Calculated properties

Crystal; Symmetry; Theory; Energy of mixing from Cs2Li2SiO4 and Cs2Na2SiO4 in the P-1 structure [meV/atom]
triclinic Cs4NaLi3Si2O8; P1; DFT-PBE; 14.24